r2SCAN+rVV10 predicts that a V2AlC (0001) (P6_3/mmc)/CaNb2O4 (010) (Pbcm) junction (remark: this method failed a lab check: work of separation) has an interface separation energy of 1.13 J m-2.

r2SCAN+rVV10 gives a La2O2S (0001) (P-3m1)/MgBe2N2 (0001) (P-3m1) junction an interface separation energy of 0.64 J m-2, a shortest interfacial contact distance of 1.74 Å and an interfacial dipole of -0.82 eV.